{"formula": "C4Sn2TiV", "sg": "P3m1, #156", "xc": "PET-OMat-S (machine-learned potential)", "remark": "without LO-TO splitting", "maximum zone-center phonon frequency (no LO-TO splitting) [cm-1]": 663}
{"formula": "Ca3N3Ta", "sg": "Cmcm, #63", "xc": "HSE06 hybrid DFT", "calculated smallest valence-to-conduction band gap at the same k-point [eV]": 1.216}
{"formula": "LiS8", "sg": "C2/m", "xc": "rVV10", "calculated band gap Eg [eV]": 0.00}
{"formula": "C2NbZr", "sg": "R-3m, #166", "xc": "AM05", "calculated band gap Eg [eV]": 0.00}
{"formula": "ordered In0.75Al0.25Sb0.75As0.25", "sg": "Cm, #8", "xc": "r2SCAN-L", "volume [Å3/atom]": 32.0}
{"formula": "ordered Mg0.5Zn0.5GeAs2", "sg": "I-4, #82", "xc": "DFT-LDA", "hole effective mass (harmonic mean over directions) [m_e]": 0.074, "polycrystalline shear modulus in the Voigt-Reuss-Hill approximation [GPa]": 32.11, "polycrystalline Young's modulus (Hill) [GPa]": 82.99, "Γ-point frequency of the computational cell's topmost phonon branch [cm-1]": 314.2, "Poisson's ratio (Voigt–Reuss–Hill average)": 0.292, "longitudinal sound speed in the polycrystalline material [km/s]": 4.768}
{"formula": "barium aluminum tantalate", "sg": "Pmmm, #47", "case": "lattice parameters set to Pb2AlTaO6 values", "xc": "AM05", "calculated smallest valence-to-conduction band gap at the same k-point [eV]": 1.186}
{"formula": "ordered AlP0.75Sb0.25", "sg": "Amm2, #38", "case": "ε_[100] = -3.6%, uniaxial", "xc": "B3PW91", "calculated band gap Eg [eV]": 0.94}